First-principles data

Sn16TeS31 (space group R3m), (0001) surface | r2SCAN | specific surface energy: 0.39 J/m2
Cr3C2 (space group Cmcm), (130) surface, no spin | r2SCAN+rVV10 | specific surface energy: 2.39 J/m2
BiAl18Ni9Mn8(110) slab (space group C2/m) | r2SCAN | specific surface energy: 1.36 J/m2
ReCrTa2(111) slab (space group Fm-3m), no spin | r2SCAN | specific surface energy: 3.53 J/m2
InPd7Ge2(001) slab (space group I4/mmm) | r2SCAN | specific surface energy: 1.40 J/m2
C14 HfAl2 (space group P63/mmc), (20-21) surface | r2SCAN | specific surface energy: 1.76 J/m2
In2BaTe4(010) slab (space group Cccm) | r2SCAN+rVV10 | specific surface energy: 0.43 J/m2
monoclinic FeGe(010) slab | r2SCAN | specific surface energy: 1.29 J/m2
NdMgGa (space group P-62m), (11-21) surface | r2SCAN | specific surface energy: 1.09 J/m2
Mo7SF48(211) slab (space group Im-3m) | r2SCAN+rVV10 | specific surface energy: 1.24 J/m2
ScCuSe2(100) slab (space group C2/m) | r2SCAN+rVV10 | specific surface energy: 0.48 J/m2
Ag16MgZn7Si8Se32 (space group I-4), (103) surface | r2SCAN | specific surface energy: 0.43 J/m2
Tl3NaSe4(10-1) slab (space group P2/c) | r2SCAN+rVV10 | specific surface energy: 0.35 J/m2
Ga6La(101) slab (space group P4/nbm) | r2SCAN | specific surface energy: 0.85 J/m2
PbSi7 (space group P-43m), (311) surface | r2SCAN | specific surface energy: 1.12 J/m2
Zn16Mg7GeS24(10-1) slab (space group Pm) | r2SCAN | specific surface energy: 0.46 J/m2
RuGa15Si16O48(11-1) slab (space group Cm) | r2SCAN | specific surface energy: 1.18 J/m2
RuMn3Cu3CaO12(11-20) slab (space group R-3) | r2SCAN | specific surface energy: 1.41 J/m2
MoAl3 (space group Immm), (112) surface | r2SCAN | specific surface energy: 1.18 J/m2
Pt3CaSi2(100) slab (space group C2/m) | r2SCAN | specific surface energy: 1.13 J/m2
Ta12AlGd3O36(010) slab (space group Cm) | r2SCAN (remark: may be polar) | specific surface energy: 1.67 J/m2
CdAg2Pm(211) slab (space group Fm-3m) | r2SCAN | specific surface energy: 1.02 J/m2
Pt9Mn2Sc(001) slab (space group P4/mmm) | r2SCAN | specific surface energy: 2.07 J/m2
Y7Ag3 (space group P63mc), (30-31) surface | r2SCAN | specific surface energy: 1.04 J/m2